Computed values

crystal; symmetry; case; method; work function φ [eV]; expt.
(001) orthorhombic Ni2Si2Sr surface; Cmcm; outermost layer a half-occupied layer of Sr, subsurface Si; r2SCAN; 1.7; -
(001) orthorhombic Cu2GeS2Te2Zn surface; Fmm2; outermost layer 2 Cu, subsurface 2 S; r2SCAN; 5.1; -
(110) orthorhombic NiRh3V2 surface; Cmmm; outermost layer Rh, subsurface V, Rh and V; r2SCAN; 4.3; -
(110) orthorhombic AgSrZn surface; Imm2; outermost layer a half-occupied layer of Sr, subsurface Ag; r2SCAN; 2.7; -
(111) cubic Cr3NRh surface; Pm-3m; outermost layer N, subsurface Cr3Rh; r2SCAN; 5.1; -
NiPt3; Cmmm; (010) surface, ending in NiPt over 2 Pt; r2SCAN; 5.2; -
(20-1) monoclinic C5NbZr5 surface; C2/m; outermost layer Zr, subsurface NbC3; r2SCAN; 3.4; -
(131) β-iron tetraphosphide surface; C2/c; outermost layer P, subsurface P and Fe; r2SCAN; 5.3; -
(110) tetragonal NiPt8 surface; I4/mmm; outermost layer 3 Pt, subsurface NiPt2; r2SCAN; 5.6; -
(0001) hexagonal AgLuPb surface; P-62m; outermost layer Lu3Pb, subsurface Ag3Pb2; r2SCAN; 3.9; -
(01-12) rhombohedral PtRh3Y2 surface; R-3m; outermost layer a half-occupied layer of Y, subsurface RhPt; r2SCAN; 3.8; -
(001) tetragonal CoGaSrZn2 surface; P4/mmm; outermost layer a half-occupied layer of SrGa, subsurface CoZn2; r2SCAN; 3.2; -
(112) monoclinic Co3Fe2Ni2 surface; C2/m; outermost layer Co3Fe2Ni2, subsurface Co3Fe2Ni2; r2SCAN; 4.9; -
(111) NaCl-type erbium phosphide surface; -; outermost layer a half-occupied layer of Er, subsurface P; r2SCAN; 1.9; -
(010) orthorhombic SiTa3Te6 surface; Pnma; outermost layer 3 Te, subsurface Ta3Si; r²SCAN+rVV10; 4.8; -
(10-10) hexagonal AlC2GeTa4 surface; P-6m2; outermost layer Al (out of Ta2Al), subsurface 2 Ta (out of Ta2Ge) and 2 C; r2SCAN; 4.0; -
(001) orthorhombic Al2NiSc surface; Cmcm; outermost layer Al, subsurface ScNi; r2SCAN; 4.1; -
(10-11) beta-tungsten disilicide surface; -; outermost layer Si, subsurface WSi; r2SCAN; 4.8; WSi2 (I4/mmm): work function = 4.7 eV (300 K)
(010) orthorhombic LaPd surface; Cmcm; outermost layer La, subsurface Pd; r2SCAN; 2.5; -
Y2Pt; Pnma; (100) surface, ending in Y over Y and Pt; r2SCAN; 2.7; -
(010) triclinic AgO14P4Ru2 surface; P-1; outermost layer a half-occupied layer of AgRu, subsurface O; r2SCAN; 5.3; -
Zr3CoNiPdAl3; P-6; (10-10) surface, ending in Al over Pd; r2SCAN; 4.5; -
tetragonal TmNi2B2C (thulium nickel borocarbide); I4/mmm; (001)-oriented surface, outermost layer B, subsurface 2 Ni; r2SCAN; 5.6; -
(011) orthorhombic CS2Sc3 surface; Immm; outermost layer a half-occupied layer of S, subsurface Sc; r2SCAN; 4.0; -
FeCoGe4; Cmmm; (110) surface, ending in Ge over Fe; r2SCAN; 4.5; -
(100) orthorhombic Rh3Te2 surface; Cmcm; outermost layer Rh3Te2, subsurface Rh3Te2; r2SCAN; 4.7; -
(110) cubic BaZn13 surface; Fm-3c; outermost layer a half-occupied layer of BaZn, subsurface Zn; r2SCAN; 3.5; -
(001) tetragonal N4OTi8 surface; P-4m2; outermost layer Ti2N, subsurface Ti; r2SCAN; 3.5; -
Ca2Co6P5; I4/mmm; (101) surface, ending in Co over P, P, Co and Ca; r2SCAN; 4.4; -
(001) tetragonal AuNbPd6 surface; P4/mmm; outermost layer PdAu, subsurface 2 Pd; r2SCAN; 5.3; -
TiCrP; P-62m; (0001) surface, ending in Cr3P2 over Ti3P; r2SCAN; 4.2; -
(10-11) rhombohedral Al6AuSi4Y2 surface; R-3m; outermost layer Y, subsurface Al; r2SCAN; 3.7; -